With ωB97M-V//ωB97X-D3(BJ), we obtain for the gas-phase dissociation CH2FCN⁻ (much stretched) → CH2CN⁻ + F (parent molecule: fluoroacetonitrile) (remark: not checked against measurements) an energy change on dissociation at 0 K of 2.68 eV.
Calculations on the gas-phase dissociation Sn(acac)⁺ → Sn + acac⁺ (rearranged) (acac: acetylacetonato) with ωB97M-V//ωB97X-D3(BJ) (remark: not checked against measurements; an atom's spin-orbit lowering may be too small) yield an energy change on dissociation at 0 K of 6.22 eV.
With ωB97M-V//ωB97X-D3(BJ), we obtain for the gas-phase dissociation NiCl⁺ → Ni⁺ + Cl (remark: not checked against measurements; the double hybrid and the other functionals disagree) an energy change on dissociation at 0 K of 2.29 eV.
With ωB97M-V//ωB97X-D3(BJ), we obtain for anion dissociation (ReOF₂⁻ → ReF₂⁻ + O, gas phase) (remark: not checked against measurements; a ground state's spin is unsure) an energy change on dissociation at 0 K of 6.35 eV.
Calculations on anion dissociation (ZrF(NH₂)⁻ → Zr(NH₂)⁻ + F, gas phase) with ωB97M-V//ωB97X-D3(BJ) (remark: not checked against measurements) yield an energy change on dissociation at 0 K of 6.99 eV.
With ωB97M-V//ωB97X-D3(BJ), we obtain for anion dissociation (TiCl(OH)₃⁻ → Ti(OH)₃⁻ + Cl, gas phase) (remark: not checked against measurements) an energy change on dissociation at 0 K of 5.17 eV.
Calculations on the gas-phase reaction AsCl₂(SH)⁻ → AsCl₂ + SH⁻ with ωB97M-V//ωB97X-D3(BJ) (remark: not checked against measurements) yield an energy change on dissociation at 0 K of 2.03 eV.
Calculations on the gas-phase dissociation In(OAc)2⁺ → In(OAc) + OAc⁺ (rearranged) with ωB97M-V//ωB97X-D3(BJ) (remark: not checked against measurements) yield an energy change on dissociation at 0 K of 2.91 eV.
Calculations on the gas-phase unimolecular decomposition of the IrCl₃(NH₂) cation to IrCl₂(NH₂) + Cl⁺ with ωB97M-V//ωB97X-D3(BJ) (remark: not checked against measurements) yield an energy change on dissociation at 0 K of 6.27 eV.
With ωB97M-V//ωB97X-D3(BJ), we obtain for the gas-phase dissociation SbO(OH)2⁻ → Sb(OH)2 + O⁻ (remark: not checked against measurements) an energy change on dissociation at 0 K of 5.10 eV.
Calculations on the breakup of the free negative ion MoHF₄⁻ into MoHF₃ and F⁻ fragments with ωB97M-V//ωB97X-D3(BJ) (remark: not checked against measurements) yield an energy change on dissociation at 0 K of 3.67 eV.
Calculations on the gas-phase dissociation AlH2(NMe2)⁻ → AlH(NMe2) + H⁻ with ωB97M-V//ωB97X-D3(BJ) (remark: not checked against measurements; the ion is at best metastable) yield an energy change on dissociation at 0 K of 2.83 eV.
With ωB97M-V//ωB97X-D3(BJ), we obtain for the gas-phase dissociation GeCl2(OtBu)⁺ → GeCl(OtBu)⁺ + Cl (remark: not checked against measurements; the ion is at best metastable) an energy change on dissociation at 0 K of 3.40 eV.
Calculations on the gas-phase dissociation HfCl3(OMe)⁺ → HfCl2(OMe)⁺ + Cl with ωB97M-V//ωB97X-D3(BJ) (remark: not checked against measurements) yield an energy change on dissociation at 0 K of 1.81 eV.
With ωB97M-V//ωB97X-D3(BJ), we obtain for the gas-phase dissociation ZnCl2(CO)⁻ → ZnCl(CO) + Cl⁻ (remark: not checked against measurements; a ligand is only loosely held, with no true bond) an energy change on dissociation at 0 K of 2.23 eV.
With ωB97M-V//ωB97X-D3(BJ), we obtain for the gas-phase dissociation LaMe2⁻ → LaMe + CH3⁻ (remark: not checked against measurements) an energy change on dissociation at 0 K of 3.26 eV.